K3P (P6/mmm) was studied in DFT (r2SCAN), where its density of states within about 0.2 eV of the Fermi level equals 0.603 states/eV per atom and its mean Fermi velocity equals 1.148 10⁵ m/s.
Within WC, Al2MoW (Pmmm) is found to have a density of states within about 0.2 eV of the Fermi level of 0.644 states/eV per atom.
AuGa4Ru2 (I4/mmm) was studied in r2SCAN+SOC, where its density of states within about 0.2 eV of the Fermi level equals 0.474 states/eV per atom.
AgCoTe4 (P2/m) (at a pressure of 1 GPa) was studied in HISS, where its density of states within about 0.2 eV of the Fermi level equals 0.256 states/eV per atom.